DFT results

According to GFN1-xTB (tight binding), Nb3SnS8 [R3m] (remark: doubtful: it relaxed to a cell whose proportions differ from the given one's by over 8%) has a V/N of 16.5 Å³/atom.